## Pt2AcSr (Amm2)
DFT (r2SCAN) results
states at the Fermi level per eV per atom of its element (Sr 4d): 0.38
states at the Fermi level per eV per atom of its element (Ac 6d): 0.66
states at the Fermi level per eV per atom of its element (Ac 5f): 0.10
states at the Fermi level per eV per atom of its element (Pt 5d): 0.11

## Al3Pd2Y (P6/mmm)
DFT (r2SCAN) results
energy of formation: -0.90 eV per atom

## GaHfPd2 (P6_3/mmc)
DFT (r2SCAN) results
absorption of a small sphere in water (400 to 700 nm): 12 μm²/μm³
absorption of a small sphere in water (700 to 1350 nm): 8.6 μm²/μm³

## β-SnLi
DFT (r2SCAN) results
states at the Fermi level: 0.24 per eV per atom

## CuAsF6 (Fm-3m)
DFT (r2SCAN) results
shear modulus: 14.4 GPa
Young's modulus: 39.9 GPa
Poisson ratio: 0.38
density: 3.56 g/cm³
hydrostatic bulk modulus: 57.1 GPa
universal anisotropy index: 1.6

## K4CdCl6 (R-3c)
r2SCAN+rVV10 results
mean Bader basin volume (K): 20.9 Å³
mean Bader basin volume (Cd): 15.5 Å³
mean Bader basin volume (Cl): 33.4 Å³

## FrMnCl3 (P63/mmc)
r2SCAN+U+rVV10 results
hole mass (in the ab plane): 6.5 m_e

## Sn6Nb6Tb (P6/mmm)
DFT (r2SCAN) results
reflectance (450 nm): 46 %
reflectance (550 nm): 48 %
reflectance (633 nm): 52 %
reflectance (650 nm): 52 %

## SrAg2ZrCl8 (P-1)
r2SCAN+rVV10 shifted to the HSE06 gap results
refractive index at long wavelengths: 1.88
electronic permittivity: 3.54
refractive index at 589 nm: 1.93
birefringence at long wavelengths: 0.077
birefringence at 589 nm: 0.097
Abbe number: 21

## Ga5ZnO8 (F-43m)
DFT (r2SCAN) results
states at the Fermi level: 0.082 per eV per atom

## Ag2Pd5Mg (I4/mmm)
DFT (r2SCAN) results
mean Bader charge (Mg): 1.62 e
mean Bader charge (Pd): -0.37 e
mean Bader charge (Ag): 0.12 e

## Ta2Bi2CaO9 (C2/m)
DFT (r2SCAN) results
electrons per atom (filled shells, O 2p): 5.0
band centre from the valence band top (filled shells, O 2p): -2.48 eV

## AuNiCa2N (P4/mmm)
DFT (r2SCAN) results
resistivity times mean free path along worst axis: 31.1 ×10⁻¹⁶ Ω m²

## ZnCo2Cr (P4/mmm)
DFT (r2SCAN) results
nearest neighbours (Cr–Co): 2.42 Å
nearest neighbours (Co–Zn): 2.52 Å

## ZrAgTlSeS2 (P2_1/m)
DFT (r2SCAN) results
volume: 24.3 Å³ per atom

## Ga8IrLa2 (P4/mmm)
DFT (r2SCAN) results
mean Bader basin volume (La): 21.2 Å³
mean Bader basin volume (Ir): 23.2 Å³
mean Bader basin volume (Ga): 19.9 Å³